Computed values

Compound; Symmetry; System; Method; Result
Li2PtO2; No. 71; -; r²SCAN's bands fitted to HSE06's (with spin-orbit coupling); band gap of the bands used, in HSE06 with spin-orbit coupling 3.51 eV
SmNi2Sb2; No. 129; (112) surface plane, nonmagnetic calculation; r²SCAN+rVV10; surface energy 1.1 J/m2
Zr2Al3; No. 43; (120) surface plane; DFT-r2SCAN; surface energy 1.8 J/m2
ZrSe3; No. 11; -; vdW-DF-cx; "density 5.85 g/cm³; energy above competing phases -62 meV/atom; states at Fermi level 0.08 per eV per atom"
thortveitite-type In2Si2O7; -; -; DFT-r2SCAN; lattice thermal conductivity in its best direction at 300 K by the Boltzmann equation in r2SCAN 10.85 W/(m K)
Mn3Co4Ge; No. 166; -; r²SCAN, harmonic; "lowest optical phonon at Γ (negative if imaginary) by r2SCAN 160 cm⁻¹; highest phonon at Γ without the LO shift by r2SCAN 287 cm⁻¹; lowest phonon among the waves that double the cell (negative if imaginary) by r2SCAN 83 cm⁻¹; most imaginary phonon (negative, or 0 if there is none) by r2SCAN 0 cm⁻¹; top of the phonon spectrum by r2SCAN 317 cm⁻¹; mean phonon frequency by r2SCAN 227 cm⁻¹"
Sc3TaZn3; No. 160; -; DFT-r2SCAN; bulk modulus 92 GPa
defect chalcopyrite CdIn2Te4; No. 82; -; full matrix elements in PBEsol, on HSE06's bands; hole mobility from full matrix elements 120 cm²/(V s)